Computed values

With DD-RSH-CAM with spin-orbit coupling, we obtain for P<sub>4</sub>O<sub>7</sub>Se [P-1, #2] a computed DD-RSH-CAM E<sub>g</sub>(min. direct) − E<sub>g</sub>(fundamental) of 0.14 eV. Calculations on MgCd<sub>2</sub>Te<sub>3</sub> [Cc, #9] with DD-RSH-CAM with spin-orbit coupling yield a computed DD-RSH-CAM E<sub>g</sub>(min. direct) − E<sub>g</sub>(fundamental) of 0.00 eV. Calculations on LaAgZnAs<sub>2</sub> [P3m1, #156] with DD-RSH-CAM with spin-orbit coupling yield a computed DD-RSH-CAM E<sub>g</sub>(min. direct) − E<sub>g</sub>(fundamental) of 0.13 eV. Calculations on KScSiO4 [P31c] with DD-RSH-CAM yield a computed DD-RSH-CAM E<sub>g</sub>(min. direct) − E<sub>g</sub>(fundamental) of 0.00 eV.